Simulation summary

With DFT-PBEsol, we obtain for rhombohedral ordered In0.5Al0.5As0.25Sb0.75 (space group R3m, No. 160) a formation energy of -0.1 eV/atom.
Calculations on trigonal ordered In0.125Ga0.875Se0.75S0.25 (space group P3m1, No. 156) with r²SCAN+D3(BJ) yield a formation energy of -0.7 eV/atom.
Calculations on rhombohedral Y2OH4 (space group R-3m, No. 166) with MACE-MPA-0 (machine-learned potential) yield a formation energy of -1.3 eV/atom.
Calculations on monoclinic ordered Cs2Te0.5Se0.5S2 (space group Cm, No. 8) with hybrid DFT (HSE06) yield a formation energy of -0.9 eV/atom.
Calculations on cubic Mo6IrPt (space group Pm-3, No. 200) with PET-OMAD-S (machine-learned potential) yield a formation energy of -0.1 eV/atom.
Calculations on tetragonal PdAuIn2 (space group P4/mmm, No. 123) with vdW-DF-cx yield a formation energy of -0.3 eV/atom.
Calculations on hexagonal ScNb3Zr2 (space group P-62m, No. 189) with DFT (r2SCAN) yield a formation energy of 0.2 eV/atom.
Calculations on rhombohedral ScSbFe2O6 (space group R3, No. 146) with DFT-PBEsol (remark: not the ground state) yield a formation energy of -1.7 eV/atom.